DD-PBE0 on HSE06 geometries gives Ca on Hf's site next to N on O's site in monoclinic HfO2 (P21/c) (charge +2, spin 1/2, on the O site with 3 Hf at a mean 2.08 Å, about C1 symmetry, nucleus: O with 3 Hf at 2.13 to 2.20 Å and 1 Ca at 2.32 Å, 2.68 Å from the atom with the most spin) an isotropic ¹⁷O hyperfine coupling a of -2.92 MHz, an axial ¹⁷O hyperfine coupling b (A∥ = a + 2b) of -3.24 MHz, a quadrupole coupling eQVzz/h of ¹⁷O of 1.26 MHz and a net spin on the atom (in its Voronoi cell) of 0.018 electrons.